Calculated properties

Within r²SCAN, the (110) facet of Al5Ni2Pt2Ru (P4mm) (6.4 Å film) is found to have an E_surf of 1.60 J m⁻². Within LDA, the (11-20) facet of ScRbTe2 (R-3m) (8.5 Å film) is found to have a conduction band minimum below the vacuum level of 3.08 eV.